Computed values

D022 WNi₃ by optPBE-vdW → calculated band-gap energy 0.0 eV
Ge2S3 (R-3m) by SCAN+rVV10 → volume per atom 19 A^3/atom